Simulation summary

r²SCAN's bands fitted to HSE06's (with spin-orbit coupling) gives monoclinic TlRh₅S₈ (No. 12) (temperature: 600, bands: hse06, carriers: holes, doping: 19) an Eg used (HSE06+SOC) of 1.11 eV.
r²SCAN's bands fitted to HSE06's (with spin-orbit coupling) gives cubic Sn₃As₄ (No. 215) (temperature: 900, bands: hse06, carriers: electrons, doping: 19) an Eg used (HSE06+SOC) of 1.02 eV.
r²SCAN's bands fitted to HSE06's (with spin-orbit coupling) gives monoclinic Cu₂HfSe₃ (No. 12) (temperature: 600, bands: hse06, carriers: holes, doping: 19) an Eg used (HSE06+SOC) of 1.15 eV.
r²SCAN's bands fitted to HSE06's (with spin-orbit coupling) gives monoclinic CuAuGa₂Te₄ (No. 7) (temperature: 900, bands: hse06, carriers: holes, doping: 19) an Eg used (HSE06+SOC) of 0.71 eV.
r²SCAN's bands fitted to HSE06's (with spin-orbit coupling) predicts that Sr4PtAs2 (I-42d) (temperature: 600, bands: hse06, carriers: electrons, doping: 19) has an Eg used (HSE06+SOC) of 1.40 eV.
r²SCAN's bands fitted to HSE06's (with spin-orbit coupling) predicts that SrZn2As2 (P-3m1) (temperature: 600, bands: hse06, carriers: electrons, doping: 19) has an Eg used (HSE06+SOC) of 1.05 eV.
r²SCAN's bands fitted to HSE06's (with spin-orbit coupling) predicts that Mg3CdSb4 (P21) (temperature: 300, bands: hse06, carriers: electrons, doping: 19) has an Eg used (HSE06+SOC) of 1.00 eV.
r²SCAN's bands fitted to HSE06's (with spin-orbit coupling) gives HgTe5 (P3221) (temperature: 300, bands: hse06, carriers: electrons, doping: 19) an Eg used (HSE06+SOC) of 1.15 eV.
r²SCAN's bands fitted to HSE06's (with spin-orbit coupling) gives rhombohedral palladium(II) bromide (PdBr₂) (No. 148) an Eg used (HSE06+SOC) of 2.27 eV.
r²SCAN's bands fitted to HSE06's (with spin-orbit coupling) gives rhombohedral GeSb₂Te (No. 160) (temperature: 600, bands: hse06, carriers: electrons, doping: 19) an Eg used (HSE06+SOC) of 0.12 eV.
r²SCAN's bands fitted to HSE06's (with spin-orbit coupling) gives tetragonal RaLa₂ZnTe₅ (No. 140) (temperature: 900, bands: hse06, carriers: electrons, doping: 19) an Eg used (HSE06+SOC) of 0.77 eV.
r²SCAN's bands fitted to HSE06's (with spin-orbit coupling) predicts that cubic Sr₂BiI (No. 227) (temperature: 900, bands: hse06, carriers: electrons, doping: 19) has an Eg used (HSE06+SOC) of 1.01 eV.
r²SCAN's bands fitted to HSE06's (with spin-orbit coupling) predicts that Sb2Se2S (Pnma) (temperature: 900, bands: hse06, carriers: electrons, doping: 19) has an Eg used (HSE06+SOC) of 1.49 eV.
r²SCAN's bands fitted to HSE06's (with spin-orbit coupling) gives Ge2SeS (R3m) (temperature: 600, bands: hse06, carriers: holes, doping: 19) an Eg used (HSE06+SOC) of 0.40 eV.
r²SCAN's bands fitted to HSE06's (with spin-orbit coupling) predicts that hexagonal Mg₃BiN (No. 194) (temperature: 600, bands: hse06, carriers: holes, doping: 19) has an Eg used (HSE06+SOC) of 0.79 eV.
r²SCAN's bands fitted to HSE06's (with spin-orbit coupling) predicts that monoclinic PbGeS₂ (No. 14) (temperature: 600, bands: hse06, carriers: electrons, doping: 19) has an Eg used (HSE06+SOC) of 1.53 eV.
r²SCAN's bands fitted to HSE06's (with spin-orbit coupling) predicts that ThIrSb (F-43m) (temperature: 900, bands: hse06, carriers: holes, doping: 19) has an Eg used (HSE06+SOC) of 0.92 eV.
r²SCAN's bands fitted to HSE06's (with spin-orbit coupling) gives orthorhombic SnGeSeS (No. 26) (temperature: 900, bands: hse06, carriers: holes, doping: 19) an Eg used (HSE06+SOC) of 1.30 eV.
r²SCAN's bands fitted to HSE06's (with spin-orbit coupling) predicts that monoclinic As₂Te₂Se (No. 14) (temperature: 600, bands: hse06, carriers: electrons, doping: 19) has an Eg used (HSE06+SOC) of 0.97 eV.
r²SCAN's bands fitted to HSE06's (with spin-orbit coupling) gives cubic Ba₂AgBi (No. 225) (temperature: 300, bands: hse06, carriers: holes, doping: 19) an Eg used (HSE06+SOC) of 0.23 eV.
r²SCAN's bands fitted to HSE06's (with spin-orbit coupling) predicts that cubic Sc₃Au₃Sb₄ (No. 220) (temperature: 300, bands: hse06, carriers: holes, doping: 19) has an Eg used (HSE06+SOC) of 0.77 eV.
r²SCAN's bands fitted to HSE06's (with spin-orbit coupling) predicts that Ba2HgTe3 (Pnma) (temperature: 900, bands: hse06, carriers: holes, doping: 19) has an Eg used (HSE06+SOC) of 1.27 eV.
r²SCAN's bands fitted to HSE06's (with spin-orbit coupling) predicts that CuAsTe2 (Pnma) (temperature: 600, bands: hse06, carriers: holes, doping: 19) has an Eg used (HSE06+SOC) of 0.55 eV.
r²SCAN's bands fitted to HSE06's (with spin-orbit coupling) gives trigonal Mg₂ZnSbAs (No. 156) (temperature: 300, bands: hse06, carriers: electrons, doping: 19) an Eg used (HSE06+SOC) of 0.16 eV.
r²SCAN's bands fitted to HSE06's (with spin-orbit coupling) predicts that CsHgScTe3 (Cmcm) (temperature: 300, bands: hse06, carriers: holes, doping: 19) has an Eg used (HSE06+SOC) of 1.26 eV.
r²SCAN's bands fitted to HSE06's (with spin-orbit coupling) predicts that Li2CuSb (F-43m) (temperature: 600, bands: hse06, carriers: holes, doping: 19) has an Eg used (HSE06+SOC) of 0.75 eV.
r²SCAN's bands fitted to HSE06's (with spin-orbit coupling) gives monoclinic In₄S₃ (No. 12) (temperature: 900, bands: hse06, carriers: holes, doping: 19) an Eg used (HSE06+SOC) of 1.71 eV.
r²SCAN's bands fitted to HSE06's (with spin-orbit coupling) gives SnP2 (P-421m) (temperature: 900, bands: hse06, carriers: holes, doping: 19) an Eg used (HSE06+SOC) of 1.40 eV.
r²SCAN's bands fitted to HSE06's (with spin-orbit coupling) predicts that tetragonal Cu₂HgSiTe₄ (No. 82) (temperature: 600, bands: hse06, carriers: electrons, doping: 19) has an Eg used (HSE06+SOC) of 0.82 eV.
r²SCAN's bands fitted to HSE06's (with spin-orbit coupling) predicts that KGeSb (R-3m) has an Eg used (HSE06+SOC) of 0.78 eV.
r²SCAN's bands fitted to HSE06's (with spin-orbit coupling) predicts that cubic NiGeS (No. 198) (temperature: 600, bands: hse06, carriers: holes, doping: 19) has an Eg used (HSE06+SOC) of 0.22 eV.
r²SCAN's bands fitted to HSE06's (with spin-orbit coupling) gives alpha-germanium telluride (temperature: 300, bands: hse06, carriers: electrons, doping: 19) an Eg used (HSE06+SOC) of 0.61 eV.